{"formula": "4H-silicon carbide", "sg": "#186", "case": "complex formed by a magnesium substitutional on silicon and antisite carbon on the silicon sublattice, hk configuration on the Si sublattice, M = 2 μB (q = 0) and 1 μB (q = -1), metastable geometry in the -1 charge state", "xc": "DFT-r2SCAN", "remark": "the spin is unsure; from an extrapolated curve; such barriers missed their lab check, and real ones can be far lower", "classical barrier for electron capture at charge state 0 (configuration-coordinate diagram) [eV]": 2.49}